| Crystal | Space group | Method | Remark | Formation energy [eV per atom] |
|---|---|---|---|---|
| Mn2PCl | P4mm | r2SCAN meta-GGA | doubtful: it includes the strain energy of another functional's geometry | -0.5 |